First-principles data

WO3 (space group P2_1/c), Al_W
functional: HSE06
remark: the host's gap is unsure
ε(+3/+2) − Ev: 0.51 eV
Ec − ε(+3/+2): 2.60 eV

amorphous In-Ga-Zn-O (In:Ga:Zn = 5:1:3), In atom (bonded to 6 O; 3.97 Å from the defect) at an O vacancy holding one H (charge +1; as H on metal; the missing O was bonded to 1 Ga and 2 Zn; nearest metals Ga at 1.9 Å, Zn at 2.0 Å, Zn at 2.3 Å, In at 3.0 Å and Ga at 3.4 Å)
functional: r²SCAN
remark: such values missed their lab check, which had only other elements; a learned potential made the glass
quadrupole coupling constant C_Q of ¹¹⁵In: -139 MHz
quadrupolar asymmetry: 0.69

H interstitial in amorphous In-Zn-O (In:Zn = 1:1), 162-atom sample no. 7
functional: r²SCAN + transition-state theory
remark: a learned potential made the glass; not checked against measurements
proton-to-deuteron diffusion coefficient ratio at 100 °C: 1.9
proton-to-deuteron diffusion coefficient ratio at 200 °C: 1.8
proton-to-deuteron diffusion coefficient ratio at 300 °C: 1.7
proton-to-deuteron diffusion coefficient ratio at 400 °C: 1.6

amorphous InGaZnO4 of low density (4.75 g/cm³), O atom (bonded to 1 In, 1 Ga and 1 Zn; 3.38 Å from the defect) at interstitial H (charge +1; as a hydroxyl; nearest metals In at 2.6 Å, In at 2.6 Å, Zn at 3.7 Å, Zn at 3.7 Å and Zn at 3.8 Å)
functional: HSE06 on r²SCAN geometries
remark: such values missed their lab check; a learned potential made the glass; the sign means little, as η is near 1
C_Q (e²qQ/h) of ¹⁷O: 4.66 MHz

Hf(NMe2)4 adsorbed on a free sheet of graphene, coverage 0.77 per nm², intact
functional: r²SCAN+rVV10
adsorbate charge state from Bader charge analysis (net charge, electron gain negative): 0.01 e
change in work function on adsorption (ΔΦ): -0.07 eV

BCl3 adsorbed on bare monoclinic HfO2(-111), coverage 0.76 per nm², intact
functional: r²SCAN+rVV10
shortest bond length between an Cl atom of the adsorbate and an Hf atom of the surface: 2.68 Å
shortest bond length between an B atom of the adsorbate and an O atom of the surface: 1.37 Å
largest B-Cl bond length change upon adsorption: 0.283 Å

CCN/PtSi(011), Si-terminated, axes b < a < c
functional: rev-vdW-DF2
sum of net atomic Bader charges over the adsorbate: -1.88 e
ΔΦ_ads at an area of 1.58 nm² per adsorbate: 0.46 eV
upper end of the adsorbate's harmonic vibrational spectrum: 1782 1/cm

clean GaAs(001)-c(4×4)α, reaction SiH4(g) → SiH3* + H* (dissociative adsorption; SiH3 goes to the As atom and H to the Ga atom) at the two atoms of one dimer (bare Ga and bare As), the dimer is the middle one of its block, 1.28 nm² cell
functional: transition-state theory on RPBE//r²SCAN+rVV10
remark: r2SCAN+rVV10 missed its lab check on barriers
log10 of the gas-surface reaction rate in s⁻¹ per free site at a reactant gas pressure of 1 Torr and 400 °C: -6.2
log10 of the gas-surface reaction rate in s⁻¹ per free site at a reactant gas pressure of 1 Torr and 550 °C: -4.5
log10 of the gas-surface reaction rate in s⁻¹ per free site at a reactant gas pressure of 1 Torr and 700 °C: -3.3

α-quartz SiO2 (space group P3221), vacancy of O next to a vacancy of O, charge -1, spin 1/2, about C2 symmetry, nucleus: O with 2 Si at 1.61 to 1.67 Å, 3.61 Å from the atom with the most spin, mean of 2 alike
functional: DD-PBE0 on HSE06 geometries
isotropic hyperfine interaction with the oxygen-17 nucleus: -5.13 MHz
¹⁷O axial hyperfine parameter b with A∥ = a + 2b: -0.92 MHz
CQ(¹⁷O): -5.82 MHz
site spin magnetisation (Voronoi-cell integration): 0.005 electrons

gas-phase reaction Hf(MeCp)2(CH3)2 + SiH3OH → Hf(OSiH3)(MeCp)(CH3)2 + MeCpH, second reactant: a molecular model of a lone silanol, in its smallest model; surface modeled: silica; MeCpH: 1-methylcyclopentadiene
functional: ωB97M-V//ωB97X-D3(BJ)
remark: not checked against measurements; part of the path wasn't followed, so the barrier may be higher
enthalpy of the singlet transition state relative to the separated reactants at 298 K: 63.2 kJ mol⁻¹

gas-phase dissociative electron attachment e⁻ + Hf(MeCp)Me(OMe) → Hf(MeCp)(OMe) + CH3⁻
functional: PBE0-D3(BJ)//ωB97X-D3(BJ)
remark: not checked against measurements
thermodynamic energy threshold E_thr at 0 K: 3.18 eV

gas-phase ion-pair formation e⁻ + SiF2(NHtBu) → SiF2⁻ + NHtBu⁺ (rearranged) + e⁻
functional: B2GP-PLYP-D3(BJ)//ωB97X-D3(BJ)
remark: not checked against measurements
thermodynamic energy threshold E_thr at 0 K: 7.04 eV

slab model of the orthorhombic Pbcn Hf0.5Zr0.5O2 (111) surface (free-standing, 5 cation layers), indexed on a 4.9 × 5.7 × 5.2 Å cell, Hf and Zr in alternate planes, at +3% biaxial strain, bare
functional: r²SCAN on r²SCAN+rVV10 geometries
remark: not checked against measurements; it may have no barrier to the lower form; only metastable
surface energy σ (mean of both faces, relative to the equally strained crystal): 1.38 J/m2
energy difference ΔE relative to the undeformed monoclinic (P21/c) bulk crystal: 601.3 meV per cation
vacuum level difference between the polar faces (positive minus negative): -0.09 eV

Co in hcp Ru at the symmetric tilt grain boundary with boundary plane (11-21) and rotation axis [1-100], substituting for Ru 0.7 Å from the boundary plane, one solute atom per 0.84 nm²
functional: r²SCAN
remark: this method missed its lab check
E_seg vs. substitutional solute in bulk Ru (E_seg < 0: segregation favored): -0.39 eV

the reaction Al(CH3)2* → Al(CH3)* + CH3* on Al-terminated RuAl(100)
functional: harmonic transition-state theory on r²SCAN+rVV10//rev-vdW-DF2
remark: the same calculation in rev-vdW-DF2 missed its lab check on barriers
log10 of the forward rate constant in s⁻¹ at 200 °C: 2.8
log10 of the forward rate constant in s⁻¹ at 300 °C: 4.5
log10 of the forward rate constant in s⁻¹ at 400 °C: 5.7
log10 of the reverse rate constant in s⁻¹ at 300 °C, per site at unit coverages: 9.6

H-terminated Ge(100)-(2×1) (one H per dimer atom), etch step (*Ge)GeF3 + H2O(g) → *GeH + GeF3(OH)(g) (H2O breaking the last Ge-Ge back bond; once the site has reacted with 2 HF), 1.28 nm² cell
functional: transition-state theory on HSE06-D3(BJ)//r²SCAN+rVV10 with a ωB97M-V cluster correction
remark: r2SCAN+rVV10 missed its lab check on barriers
log₁₀[r(1 Torr, 25 °C)/s⁻¹] for reaction from the gas phase (r per free site): -32.8
log₁₀[r(1 Torr, 250 °C)/s⁻¹] for reaction from the gas phase (r per free site): -17.8
log₁₀[r(1 Torr, 600 °C)/s⁻¹] for reaction from the gas phase (r per free site): -9.7
log10 of the elementary-step rate constant in s⁻¹ from the adsorbed state at T = 25 °C: -27.6
log10 of the elementary-step rate constant in s⁻¹ from the adsorbed state at T = 250 °C: -10.9
log10 of the elementary-step rate constant in s⁻¹ from the adsorbed state at T = 600 °C: -2.0

non-polar orthorhombic (Pbcn) Hf0.5Zr0.5O2 with S on 3.12% of the anion sites, stress-free, one quasi-random Hf16Zr16O62S2 cell
functional: HSE06 on r²SCAN+rVV10 geometries
remark: not checked against measurements
computed bandgap energy (counting any defect levels): 4.47 eV

electron-attachment-induced fragmentation of vapor-phase SiH2I into SiH2⁻ and neutral I
functional: r²SCAN-D4//ωB97X-D3(BJ)
remark: not checked against measurements
thermodynamic energy threshold E_thr at 0 K: 1.27 eV

decomposition of surface-bound CH3O to surface-bound HCHO and hydrogen adatom on Co(0001)
functional: r²SCAN+rVV10//rev-vdW-DF2
remark: the same calculation in rev-vdW-DF2 missed its lab check
intrinsic activation energy of the surface step, from the adsorbed reactant: 0.94 eV

H-covered Si(001)-2×1, neutral Bi atom on Si's site, 2.36 nm² cell
functional: HSE06-D3(BJ)//r²SCAN+rVV10
remark: its electronic state is in doubt; its k-points omit Γ, so the gap may be too wide
computed gap of the thin slab with its surface states (with Bi in the fourth atomic layer (under a dimer row)): 0.11 eV
highest occupied level of the slab (with Bi in the fourth atomic layer (under a dimer row), relative to vacuum): -3.56 eV
lowest unoccupied level of the slab (with Bi in the fourth atomic layer (under a dimer row), relative to vacuum): -3.45 eV
computed gap of the thin slab with its surface states (with Bi in the sixth atomic layer): 0.15 eV
highest occupied level of the slab (with Bi in the sixth atomic layer, relative to vacuum): -3.64 eV
lowest unoccupied level of the slab (with Bi in the sixth atomic layer, relative to vacuum): -3.50 eV

bare Mo(110) slab, reaction MoO2(acac)2 → MoO(acac)2* + O* (MoO2(acac)2 = bis(acetylacetonato)dioxomolybdenum) at a full inhibitor layer of acetylacetone (enol) (bound by Hacac → C5H7O2* + ½ H2; 3.3 per nm²), 1.54 nm² cell
functional: optB88-vdW//r²SCAN+rVV10
remark: not checked against measurements; the inhibitors move aside, over an unknown barrier
energy of the adsorbed products relative to the separated reactants: -0.42 eV

gaseous NbO2Br⁺, doublet, cation of: bromodioxoniobium
functional: ωB97X-D3(BJ)
Nb Hirshfeld charge: 1.25 e
minimum Hirshfeld charge on a single O atom: -0.21 e
highest Hirshfeld charge on any O atom: -0.09 e
Br Hirshfeld charge: 0.05 e
net Hirshfeld spin population at the Nb site: -0.10
minimum O atomic spin population (Hirshfeld): 0.19

amorphous In-Ga-Zn oxide (In:Ga:Zn = 1:3:2), O atom (of a hydroxyl; neighbours Ga at 1.86 Å (which has 4 O), In at 2.13 Å (5 O); H at 0.973 Å; 0.97 Å from the defect) at interstitial H (charge +1; as a hydroxyl; nearest metals Ga at 2.3 Å, Zn at 2.7 Å, In at 2.7 Å, Ga at 2.9 Å and In at 2.9 Å)
functional: r²SCAN with a full core hole
remark: such values missed their lab check; a learned potential made the glass
chemical shift of the O K absorption edge onset vs. the same atom with the defect absent: 2.23 eV
O K-edge XAS centroid shift vs. the same atom in the defect-free structure: 1.21 eV

clean CoSi2(111) with the surface stacking sequence Si/Co/Si, C atom (bonded to 3 F and C; 2.7 Å above the adsorbate-free surface's top heavy atom) of intact adsorbed hexafluoroacetylacetone (enol), coverage 0.91 per nm²
functional: PBEsol ΔSCF on r²SCAN+rVV10 geometries
remark: not checked against measurements
core-level C 1s binding-energy shift (relative to C bonded to 3 F and C in gaseous Hhfac, 1.32, 1.34, 1.35 and 1.54 Å from its heavy neighbours, after adding the adsorbate-free surface's work function): -2.10 eV